DFT (r2SCAN) gives Fe8V (I4/mmm) (+0.75% biaxial strain in the (001) plane) (remark: doubtful) a magnetization M of 1.92 μB per atom.
optB86b-vdW gives HfVCr2N2 (Amm2) a magnetization M of 0.21 μB per atom.
DFT (r2SCAN) predicts that TaMoTiO6 (P-31c) (-1.5% uniaxial strain along [11-20]) has a magnetization M of 0.33 μB per atom.
HISS gives AlCo3Pt (Imm2) (on the lattice of PtCu3Al) a magnetization M of 1.21 μB per atom.